When KNa4Cl5 (space group I4/m, #87) is calculated with G₀W₀@r2SCAN, the calculated difference between the direct and fundamental G0W0 band gaps without excitonic effects is 0.00 eV.